First-principles data

At the DFT-r2SCAN level, PdNbO4 (space group P21/c) (no spin) shows a D_calc of 6.24 g cm⁻³, an atomization energy per atom of 5.43 eV per atom and a total DOS at the Fermi energy of 0.468 per eV per atom.